polar orthorhombic (Pca21) HfO2 with Si on 6.25% of the cation sites and uncompensated vacancies on 1.56% of the O sites, stress-free, one quasi-random Hf30Si2O63 cell, uniform polarization reversal with the polar and spacer layers swapping roles | DFT (r2SCAN) (remark: not checked against measurements) | total energy change on polarization reversal with the dopant configuration frozen 23.4 meV per formula unit | half of the polarisation reversal 2P_s along the c-axis 38.8 μC/cm2
Zr-doped polar orthorhombic (Pca2_1) HfO2 with Zr on 50% of cation sites, the dopants filling adjacent cation planes normal to the polar phase's c axis in turn, stress-free Hf16Zr16O64 supercell, uniform polarization switching with interchange of the polar and nonpolar layers | r2SCAN+rVV10 (remark: not checked against measurements) | total energy change on polarization reversal with the dopant configuration frozen 0.0 meV per formula unit | half of the polarisation reversal 2P_s along the c-axis 53.7 μC/cm2
polar orthorhombic ZrO2 (space group Pca2_1) with 12.5% of the cations replaced by La and 12.5% by Nb, zero external stress, one special quasi-random Zr24La4Nb4O64 cell, domain-wall-free switching with interchange of the spacer and polar layers | r2SCAN+rVV10 (remark: not checked against measurements; the polar phase is strongly distorted) | total energy change on polarization reversal with the dopant configuration frozen -7.0 meV per formula unit | half of the polarisation reversal 2P_s along the c-axis 37.8 μC/cm2
polar orthorhombic (Pca21) ZrO2 with Ge on 6.25% of the cation sites, with the dopants filling adjacent cation planes in turn, normal to the polar phase's b axis, stress-free, Zr30Ge2O64 cell, uniform polarization reversal through the tetragonal structure | r2SCAN+rVV10 (remark: not checked against measurements) | total energy change on polarization reversal with the dopant configuration frozen 0.4 meV per formula unit | half of the polarisation reversal 2P_s along the c-axis 42.1 μC/cm2
Zr-doped Pca21 HfO2, 75% of cation sites, with (100)-layered dopants occupying adjacent cation planes in sequence, stress-free Zr24Hf8O64 supercell, uniform polarization switching with interchange of the polar and nonpolar layers | DFT (r2SCAN) (remark: not checked against measurements) | total energy change on polarization reversal with the dopant configuration frozen 0.0 meV per formula unit | half of the polarisation reversal 2P_s along the c-axis 52.0 μC/cm2
polar orthorhombic ZrO2 (space group Pca2_1) with 3.12% of the cations replaced by Gd and 3.12% by Ta, zero external stress, one special quasi-random Zr30GdTaO64 cell, domain-wall-free switching with interchange of the spacer and polar layers | DFT (LDA) (remark: not checked against measurements) | total energy change on polarization reversal with the dopant configuration frozen -0.1 meV per formula unit | half of the polarisation reversal 2P_s along the c-axis 56.1 μC/cm2
Zr-doped polar orthorhombic (Pca2_1) HfO2 with Zr on 25% of cation sites, the dopants filling adjacent cation planes normal to the polar phase's c axis in turn, stress-free Hf24Zr8O64 supercell, uniform polarization switching with interchange of the polar and nonpolar layers | r2SCAN+rVV10 (remark: not checked against measurements) | total energy change on polarization reversal with the dopant configuration frozen 0.0 meV per formula unit | half of the polarisation reversal 2P_s along the c-axis 53.8 μC/cm2
polar orthorhombic (Pca21) HfO2 with La on 6.25% of the cation sites and compensating vacancies on 1.56% of the O sites, stress-free, one quasi-random Hf30La2O63 cell, uniform polarization reversal with the polar and spacer layers swapping roles | DFT (LDA) (remark: not checked against measurements) | total energy change on polarization reversal with the dopant configuration frozen 30.4 meV per formula unit | half of the polarisation reversal 2P_s along the c-axis 49.7 μC/cm2